When NiRuTaO6 (space group Pmn21) is calculated with r²SCAN+U, the G is 91 GPa and the Young's modulus is 239 GPa.
When NbNiSi (space group P-62m) is calculated with DFT-r2SCAN, the G is 120 GPa and the Young's modulus is 303 GPa.
We ran DFT-r2SCAN on ZrMnSi (space group P-62m) and found that its G is 88 GPa and its Young's modulus is 215 GPa.
When Mg6Ti8N7 (space group R-3m) is calculated with DFT-r2SCAN, the G is 75.1 GPa and the Young's modulus is 183 GPa.
When HfWO4 (space group P-1) is calculated with r²SCAN+U, the G is 48 GPa and the Young's modulus is 126 GPa.
We ran r²SCAN+rVV10 on Sn2(PO4)Cl (space group Cmcm) and found that its G is 18 GPa and its Young's modulus is 47 GPa.
We ran DFT-r2SCAN on GaO (space group Pnnm) and found that its G is 36 GPa and its Young's modulus is 75 GPa.
We ran DFT-r2SCAN on MoFe3Al6Si2 (space group P4/mmm) and found that its G is 127.8 GPa and its Young's modulus is 295 GPa.
We ran DFT-r2SCAN on Na2V3O7 (space group C2/m) and found that its G is 86 GPa and its Young's modulus is 213 GPa.
When Sm2CrCo3Si4 (space group P-4m2) is calculated with DFT-r2SCAN, the G is 68 GPa and the Young's modulus is 171 GPa.
When LiCoN (space group Pnma) is calculated with DFT-r2SCAN, the G is 45 GPa and the Young's modulus is 110 GPa.
When YPt4In (space group C2/m) is calculated with DFT-r2SCAN, the G is 50.2 GPa and the Young's modulus is 137 GPa.
We ran DFT-r2SCAN on FeBe4Al (space group F-43m) and found that its G is 151 GPa and its Young's modulus is 332 GPa.
When K2HgSnTe4 (space group I-42m) is calculated with r²SCAN+rVV10, the G is 13 GPa and the Young's modulus is 32 GPa.
When Co2Pt3 (space group P-3m1) is calculated with DFT-r2SCAN, the G is 81 GPa and the Young's modulus is 218 GPa.
When Sr8V8O23 (space group I4/mmm) is calculated with DFT-r2SCAN, the G is 94 GPa and the Young's modulus is 239 GPa.
We ran r²SCAN+rVV10 on ordered HgSn0.5Ge0.5As2 (space group I-4) and found that its G is 28 GPa and its Young's modulus is 72 GPa.
When ordered NiGa0.5Al1.5O4 (space group P4122) is calculated with DFT-r2SCAN, the G is 111 GPa and the Young's modulus is 287 GPa.
When KFeO2 (space group R3) is calculated with DFT-r2SCAN, the G is 15 GPa and the Young's modulus is 37 GPa.
We ran DFT-r2SCAN on CaMn2N2 (space group P-3m1) and found that its G is 73 GPa and its Young's modulus is 182 GPa.
When K3SbSe4 (space group R3c) is calculated with r²SCAN+rVV10, the G is 6 GPa and the Young's modulus is 16 GPa.
When Ni2MnFeH2Te2O12 (space group P21) is calculated with r²SCAN+U, the G is 79 GPa and the Young's modulus is 203 GPa.
We ran DFT-r2SCAN on Al3O3N (space group R-3m) and found that its G is 150 GPa and its Young's modulus is 370 GPa. When Al3O3N (spinel, Fd-3m) is measured, the Young's modulus is 330 GPa (298 K).
We ran r²SCAN+U on Mn3SiO8 (space group C2/c) and found that its G is 163 GPa and its Young's modulus is 402 GPa.
When La8Fe4Ti4SiAs3N12 (space group P4mm) is calculated with DFT-r2SCAN, the G is 66 GPa and the Young's modulus is 166 GPa.
We ran DFT-r2SCAN on Ba3SiSe5 (space group P63mc) and found that its G is 11 GPa and its Young's modulus is 30 GPa.
We ran DFT-r2SCAN on HfB12 (space group Fm-3m) and found that its G is 215 GPa and its Young's modulus is 497 GPa.
When Ba4Sb2Te (space group I-42d) is calculated with r²SCAN+rVV10, the G is 19 GPa and the Young's modulus is 48 GPa.
We ran DFT-r2SCAN on MnCoAs (space group P4/nmm) and found that its G is 57 GPa and its Young's modulus is 147 GPa.
When Al2(P2O6)(O2) (space group P-1) is calculated with DFT-r2SCAN, the G is 25 GPa and the Young's modulus is 56 GPa. In the lab, Al2(P2O6)(O2) (berlinite, P3121) shows a shear modulus of 33 GPa (298 K, isotropic average, constant electric field).
We ran DFT-r2SCAN on NaBe4N3 (space group Cmcm) and found that its G is 109 GPa and its Young's modulus is 269 GPa.
We ran DFT-r2SCAN on Sc2RhIr4AlB2 (space group P4/mbm) and found that its G is 135 GPa and its Young's modulus is 341 GPa.